[BEEF-vdW] Al4NP3 [R3m], (11-20) surface plane, 7.4 Å thick layer (remark: doubtful: it includes the strain energy of another functional's geometry): surface energy = 0.63 J/m2
[PET-OMAD-S (machine-learned potential)] Cd3MgS3Se [Cm], (010) surface plane, 8.3 Å thick layer: surface energy = 0.43 J/m2
[DFT-PBEsol] Bi2Ti [Fddd], (100) surface plane, 8.6 Å thick layer: surface energy = 0.85 J/m2
[r²SCAN+SOC] PtRhMo [I4mm], (110) surface plane, 7.7 Å thick layer: surface energy = 2.72 J/m2
[DFT-PBEsol] beta-CuRbC2, (110) surface plane, 12.6 Å thick layer: surface energy = 0.15 J/m2
[SevenNet-l3i5 (machine-learned potential)] InAgLaSr [F-43m], (110) surface plane, 8.2 Å thick layer: surface energy = 0.40 J/m2
[HSEsol] HgCuSI [Pna21], (010) surface plane, 8.3 Å thick layer (remark: doubtful: it includes the strain energy of another functional's geometry): surface energy = 0.27 J/m2
[DFT (LDA)] CuMgP [P63mc], (11-20) surface plane, 9.9 Å thick layer (remark: doubtful: it includes the strain energy of another functional's geometry): surface energy = 1.05 J/m2
[DFT-r2SCAN] Ga2Ge2O7 [P21/c], (010) surface plane, 14.6 Å thick layer: surface energy = 1.07 J/m2
[MACE-MPA-0 (machine-learned potential)] In2Rb2As2O [C2/m], (010) surface plane, 8.6 Å thick layer: surface energy = 0.40 J/m2
[DFT-r2SCAN] AlN [P42/mnm], (110) surface plane, 9.4 Å thick layer: surface energy = 2.60 J/m2
[DFT-HSE06] Pd3Ag2Sn [P2/m], (001) surface, 20.8 Å film (remark: doubtful: it includes the strain energy of another functional's geometry): surface energy = 0.97 J/m2
[MACE-MPA-0 (machine-learned potential)] AgPd4Ca5 [P4/mmm], (101) surface plane, 13.7 Å thick layer: surface energy = 0.94 J/m2
[HISS] Rb2TeO2F4 [C2/m], (110) surface plane, 5.2 Å thick layer (remark: doubtful: it includes the strain energy of another functional's geometry): surface energy = 0.17 J/m2
[DFT-PBEsol] Ir2Ba2BGe2 [C2/m], (010) surface plane, 10.7 Å thick layer: surface energy = 1.20 J/m2
[HSEsol] MgHg2Te3 [Imm2], (100) surface, 9.2 Å film (remark: doubtful: it includes the strain energy of another functional's geometry): surface energy = 0.24 J/m2